| Crystal | Space group | System | Method | Computed energy band gap [eV] |
|---|---|---|---|---|
| CdI₂ (cadmium iodide) | - | atomically thin sheet, two layers, turned 180°, I over a deeper I | HSE06 | 3.31 |
| PtS₂ (platinum disulfide) | - | atomically thin sheet, two layers, parallel, S over a deeper S | r2SCAN+D3(BJ)+SOC | 1.28 |
| Si (silicon) | - | atomically thin sheet, two layers, parallel, Si over a hollow | LDA | 0.00 |
| PdAu | P-6m2 | - | PBEsol | 0.00 |